First-principles data

Zr2SSe2Te (space group P3m1) by optB86b-vdW -> volume 26 Å³ per atom